Calculated properties

According to r2SCAN+D3(BJ)-ATM, tetragonal AlBa<sub>2</sub>O<sub>6</sub>Sb (P4/mmm) has a minimum optical phonon frequency ω<sub>min</sub> at the Γ point (imaginary modes negative) of 116.5 cm⁻¹.